First-principles data

crystal	system	functional	remark	result
gas-phase protonolysis (CH3C5H4)Pt(CH3)3 + CH3SH → Pt(CH3S)(CH3)3 + CH3C5H5	MeCpH: 1-methylcyclopentadiene	ωB97X-D3(BJ)	-	Pt-C distance (reacting bond in the first reactant) 2.31 Å; Pt-C Mayer bond order (reacting bond in the first reactant) 1.36; Hirshfeld charge on the Pt in the first reactant 0.49 e; H-S distance (reacting bond in the second reactant) 1.34 Å; H-S Mayer bond order (reacting bond in the second reactant) 0.98
β-Si3N4(0001) with 6.0 NH2 and 6.0 NH per nm² after 4.0 NH2 per nm² were exchanged for F	one impact of a neutral 50 eV Ar atom, incident along the normal, on a line that passes 1.43 Å from F 0.2 Å below the top and 1.64 Å from H 0.8 Å below the top, slab at 0 K, depths below the host's highest atom, negative above it	r²SCAN molecular dynamics	one trajectory, not a mean	gain in potential energy (at 33.7 fs) 17.19 eV; gain in potential energy (at 74.9 fs) 35.98 eV; gain in potential energy (at 164.5 fs) 27.20 eV; gain in potential energy (at 238.1 fs) 23.18 eV; gain in potential energy (at 312.4 fs) 19.69 eV